the first transition state in the aqueous cleavage of the Ge-O bond of Ge(GeH3)(OH)2-OGeH3 (a cluster model of germanium's native oxide) by F⁻ (3 further explicit waters, etchant at 1 mol/L, associative path; at this point: Ge-F forms) was studied in ωB97M-V/SMD//B3LYP-D4, where its Ge-O Wiberg bond order (bond to the leaving group) equals 0.69, its intrinsic atomic orbital charge on the central Ge equals 1.33 e, its intrinsic atomic orbital charge on the leaving O equals -0.93 e and its Ge-F Wiberg bond order (forming bond) equals 0.13.
nitrogen vacancy near the interface of silicon (111) with Si3N4 (5.4 Å into the amorphous Si3N4 from interface 1, site bonded to 3 Si, EF at the VBM of Si, vs. N2 molecules) was studied in DFT (r2SCAN) (remark: one site in one model; the defect moves or rebonds away from this site; not checked against measurements), where its formation energy (charge -1) equals 3.72 eV.
breakdown of CF3C(O)2CC(CF3)O already adsorbed on iridium (100) into CC(CF3)O* and CF3C(O)O* was studied in optB88-vdW//rev-vdW-DF2 (remark: not checked against measurements), where its reaction energy (each species adsorbed separately) equals -0.63 eV.
A Ga atom (bonded to 4 O; 2.64 Å from the defect) at interstitial H (charge -1; as a hydroxyl; nearest metals Ga at 2.5 Å, Ga at 2.5 Å, Ga at 2.6 Å, Ga at 2.6 Å and Ga at 3.0 Å) in a-In-Ga-O (cation ratio In:Ga = 1:5) was studied in LAK on r2SCAN geometries (remark: such values missed their lab check; a learned potential made the glass; metals trap two of the electrons, and in HSE06 such forms are almost never as stable as charge +1), where its quadrupole coupling C_Q of ⁷¹Ga equals -13.7 MHz.
Sr on Y's site in YAl3N4 in Cm (an ordered alloy) was studied in DFT (r2SCAN), where its Bader charge of the Sr atom (defect charge +1) equals 1.38 e and its Bader charge of the Sr atom (defect charge -1) equals 1.37 e.
A Ta atom (bonded to 5 O, and to O of the surface) of intact adsorbed Ta(OMe)5 on α-cristobalite SiO2(101) slab with single (Q3) silanols at a coverage of 4.9 nm⁻² (adsorbate coverage of 0.61 per nm²) was studied in r2SCAN ΔSCF on r2SCAN+rVV10 geometries (remark: its lab check passed, but had no case like this; its calibration, in a metal, may not carry over; less sure for a transition metal in a compound), where its core-level Ta 4f7/2 binding energy (from the vacuum level of the adsorbate-free surface, calibrated to one measured line) equals 31.37 eV.
Randomly distributed substitutional Ti on Ru sites in ruthenium in P63/mmc, no. 194 (N_defects/N_sites = 6.2/100) was studied in r2SCAN on PBEsol geometries, where its rough share of the projected density of states at the Fermi level (on Ru) equals 95 % and its rough share of the projected density of states at the Fermi level (on Ti) equals 5 %.
A bismuth dopant on an yttrium site in C-type yttrium oxide (global-minimum configuration found for each charge state) was studied in hybrid DFT (HSE06) (remark: not checked against measurements), where its relaxation volume (charge 0) equals 5.1 Å³, its slope of the formation energy with tensile biaxial strain in the (001) plane (charge 0) equals -48 meV/%, its slope of the formation energy with tensile strain under uniaxial stress along [110] (charge 0, minimum over orientations) equals -22 meV/% and its slope of the formation energy with tensile strain under uniaxial stress along [110] (charge 0, maximum over orientations) equals -17 meV/%.
Au on Si's site next to interstitial Fe in diamond cubic Si in Fd-3m (charge +1, spin 1, about Cs symmetry, nucleus: Si with 3 Si at 2.34 to 2.35 Å, 1 Au at 2.48 Å and 1 Fe at 2.85 Å, 2.85 Å from the atom with the most spin) was studied in hybrid DFT (HSE06) (remark: may be spin-contaminated; the isotropic part lacks core polarization), where its principal ²⁹Si hyperfine value (smallest in size) equals 16.7 MHz, its principal ²⁹Si hyperfine value (middle in size) equals 18.5 MHz and its principal ²⁹Si hyperfine value (largest in size) equals 60.7 MHz.
Within RPBE//rev-vdW-DF2, CCHCH2CHCCHCHC(ads) → CCHCHCHCCHCHC(ads) + H(ads) on the Pt(111) surface is found to have an activation barrier from the adsorbed reactant of 1.17 eV.
An iridium dopant on a gallium site in wurtzite gallium nitride in P63mc, no. 186 (charge +1, spin 1/2, about Cs symmetry, nucleus: Ir with 4 N at 1.97 to 2.00 Å, part of the defect and with the most spin) was studied in DD-PBE0 on HSE06 geometries, where its net spin on the atom (in its Voronoi cell) equals 0.559 electrons.
gaseous VH(NHMe)3 (name: hydridotris(methylamido)vanadium) was studied in ωB97X-D3(BJ), where its V-H distance (center to ligand) equals 1.653 Å, its shortest V-N distance (center to ligand) equals 1.828 Å, its longest V-N distance (center to ligand) equals 1.837 Å, its smallest H-V-N angle equals 105 degrees, its largest H-V-N angle equals 108 degrees and its smallest N-V-N angle equals 109 degrees.
Within LAK on r2SCAN geometries, an O atom (bonded to 1 In and 2 Ga; 2.63 Å from the defect) at interstitial H (charge -1; as H on metal; nearest metals In at 1.9 Å, In at 2.1 Å, Ga at 2.8 Å, In at 3.0 Å and Ga at 3.0 Å) in non-crystalline In–Ga–Zn oxide with [In]:[Ga]:[Zn] = 1:4:1 (remark: such values missed their lab check; a learned potential made the glass; usually not the lowest form at this charge) is found to have a quadrupole coupling C_Q of ¹⁷O of 5.42 MHz.
An O atom (neighbours Ga at 1.81 Å (which has 4 O), Ga at 1.82 Å (4 O), Zn at 2.01 Å (4 O); 3.4 Å from the defect) at an O vacancy holding one H (charge +1; as H on metal; the missing O was bonded to 1 Ga and 3 Zn; nearest metals Zn at 1.8 Å, Zn at 1.9 Å, Zn at 2.8 Å, Ga at 3.0 Å and Zn at 3.2 Å) in amorphous Ga-Zn oxide (Ga:Zn = 1:2) was studied in DFT (r2SCAN) (remark: not checked against measurements; a learned potential made the glass; includes a lasting rearrangement of the glass; without the cell's charged background, about 0.2 eV higher per unit of positive charge; with the core hole its sign may differ), where its initial-state O 1s binding-energy shift (relative to its element's mean in the defect-free film) equals -0.09 eV and its initial-state O 1s binding-energy shift (relative to the same atom without the defect) equals -0.19 eV.
Within DFT (r2SCAN), BP (space group F-43m) doped with 6.7×10²⁰ cm⁻³ Sn occupying 1.56% of the B sublattice (neutral dopants arranged periodically, fixed undoped r2SCAN cell, without spin-orbit interaction) (remark: not checked against measurements) is found to have a Fermi level above the conduction band edge (undoped host with as many electrons in rigid bands) of 0.193 eV and a density of states at the Fermi level (undoped host with as many electrons in rigid bands) of 5.2e+21 per eV per cm³.
Within ωB97M-V/SMD//B3LYP-D4 with 12 explicit outer waters and a learned potential's vibrations, the aqueous conversion of [Cu(C4H2O4)(H2O)3]⁻ (tetrahedral, singlet, ligand bound by 1 carboxyl O) to [Cu(C4H2O4)(H2O)2]⁻ (T-shaped, singlet, ligand bound by 1 carboxyl O) (balanced by liquid water; ligand, in any protonation state: maleate) (remark: not checked against measurements; unsure by about 10 kJ/mol) is found to have a standard Gibbs energy change at 25 °C of 20.0 kJ/mol.